Simulation summary

formula; symmetry; system; method; remark; result
the reaction BI3* → BI2* + I* on Mo(110) precovered with 23.2 B per nm²; -; 1.12 nm² cell; harmonic transition-state theory on r2SCAN+rVV10//rev-vdW-DF2; the same calculation in rev-vdW-DF2 missed its lab check on clean surfaces' barriers; "lg(k_rev/s⁻¹) at 300 °C, site-normalised, unit coverages 5.6; log10 of the fraction of gas-phase collisions with the surface that lead to reaction at 300 °C 0.0"
α-quartz silica; P3221, No. 154; Pt interstitial, minimum-energy configuration at every charge state; HSE06; not checked against measurements; "lowest eigenvalue of the elastic dipole tensor in charge state 0 (positive for lattice expansion) 0.7 eV; middle principal value of the elastic dipole tensor Pij at q = 0 (positive = expands the crystal) 6.1 eV; maximum eigenvalue of the elastic dipole tensor Pij for q = 0 (positive = expansive) 7.9 eV"
gas-phase dissociative electron attachment e⁻ + SiMe3(dmp) → SiMe2(dmp)⁻ + CH3; -; dmp: 3-dimethylaminopropyl; B2GP-PLYP-D3(BJ)//ωB97X-D3(BJ); not checked against measurements; thermodynamic threshold (T = 0 K) 2.98 eV
polar orthorhombic (Pca21) HfO2 with Ti on 12.5% of the cation sites; -; coherently strained (111) film, -2% biaxial, disorder represented by one Hf28Ti4O64 quasirandom cell, single ferroelectric domain, 1-axis long, 3-axis parallel to the fluorite-referenced polarization; r²SCAN; not checked against measurements; "piezoelectric stress coefficient e33 -1.67 C/m²; piezoelectric stress coefficient e31 -2.14 C/m²; piezoelectric stress coefficient e32 -1.87 C/m²; piezoelectric stress coefficient e15 -0.36 C/m²; piezoelectric stress coefficient e24 0.81 C/m²"